Simulation summary

Formula & Space group & Case & Functional & Remark & ΔEB(Sn 3d) relative to Sn_In (q = +1) [eV] \\
\hline
zinc-blende InP & F-43m & Sn on In's site next to a vacancy of P, charge +2, atom: Sn with 3 P at 2.60 to 2.61 Å, part of the defect & PBEsol ΔSCF on r²SCAN geometries & such values missed their lab check, which had only other elements; one k-point can split like atoms by about 0.3 eV & -0.43 \\